formula & system & method & remark & result \\
\hline
Ge-monolayer-covered Si(001)-(2×1), H-terminated except at the reaction site & reaction SnH2* → Sn* + H2(g) (elimination from an adsorbed fragment; the group's H leaves with one of its own H atoms) bridging neighbouring atoms of two dimers in one row (Ge and Ge), periodic surface cell, 2.36 nm² & r2SCAN+rVV10 & not checked against measurements & activation barrier 1.55 eV; reverse barrier (from the adsorbed products) 1.11 eV \\
Cl-terminated Si(111) with one Cl per top-layer Si atom & etch step H(g) → H (on its neighbour Si), with none of the surface's bonds parted (the first reaction of H• near the Si-Si back bond of (*Si)3SiCl), 1.15 nm^2 surface supercell & RPBE//r2SCAN+rVV10 & r2SCAN+rVV10 missed its lab check on barriers; another bond may react more easily; semilocal DFT tends to lower or remove radicals' barriers; the saddle may be that of another motion & activation barrier (from the adsorbed state) 0.37 eV; transition-state energy (relative to the separated reactants) 0.44 eV; reverse barrier 0.64 eV; overall barrier (largest rise from any state to a later one) 0.44 eV \\
a-SiO2 with 4.1 OH/nm² & reaction O-H* + (O)2AlCl* → (O)3Al* + HCl (later ligand exchange; following O-H* + AlCl3 → O-AlCl2* + HCl and then O-H* + O-AlCl2* → (O)2AlCl* + HCl; the grafted Al is bonded to two O and one OH of the surface), periodic surface cell, 1.45 nm² & ωB97M-V//r2SCAN+rVV10 & r2SCAN+rVV10 missed its lab check on barriers; one patch of a glass that a learned potential made & activation barrier 1.06 eV; reverse barrier (from the adsorbed products) 0.03 eV; overall barrier (largest rise from any state to a later one, desorption included) 1.44 eV \\
amorphous SiBCN with 8% H (modelled as Si28B24N54C8H10) & reaction B-N + H2 → B-H + H-N of one molecule with one B-N bond, at the bond with the lowest transition state found & PBE0-D3(BJ) on r2SCAN+rVV10 geometries & barely checked against measurements; the glass is a bond-switching model; this glass's gap and easiest reactions may be those of defects; probably about 0.2 eV too low, to judge by coupled cluster on molecules & activation barrier (from the molecule's lowest state beside the bond) 0.82 eV \\